Simulation summary

Compound; Space group; Case; Functional; Isotropic ¹³C hyperfine coupling a [MHz]; Axial ¹³C hyperfine coupling b (A∥ = a + 2b) [MHz]; Net spin on the atom (in its Voronoi cell) [electrons]
4H-silicon carbide; P6_3mc, #186; vacancy on the silicon sublattice adjacent to a sulfur-for-carbon substitution, 4H polytype, charge -1, spin 1/2, on the hexagonal site of C and the quasi-cubic site of Si, about C1 symmetry, nucleus: C with 4 Si at 1.88 to 1.90 Å, 2.9 Å from the atom with the most spin; DD-PBE0 on HSE06 geometries; 17.7; 4.37; 0.040